MACE-MPA-0 (machine-learned potential) run on monoclinic Cd1 Mn1 Te2 in Cm, uniaxial strain ∥ [010]: +3.6% finished: strain energy per atom = 5.223 meV atom⁻¹, uniaxial stress (+ tensile, − compressive) = 1.294 GPa
GFN1-xTB (tight binding) run on In3AlN4 in C2/m, +2% uniaxial strain along [010] finished: strain energy per atom = 2.617 meV atom⁻¹, uniaxial stress (+ tensile, − compressive) = 3.109 GPa
GGA-PBE run on trigonal Hg1 S4 Zn3 in P3m1, -1.5% isotropic strain within the (0001) plane finished: calculated band-gap energy = 0.8 eV
GGA-PBEsol run on tetragonal As1 In2 P1 in P-4m2 finished: volume per atom = 27 Å³ per atom